DFT results

When Hf on Mo's site beside O on S's site in free-standing monolayer 2H-MoS2 is calculated with rev-vdW-DF2 (remark: a lower bound, as the guest's own compounds aren't counted; not checked against measurements), the E^f[X⁰] in the Mo-rich limit, with μ(Hf) from hcp Hf and μ(O) from O$_{2}$(g) is -3.41 eV and the E^f[X⁰] in the S-rich limit, with μ(Hf) from hcp Hf and μ(O) from O$_{2}$(g) is -4.75 eV.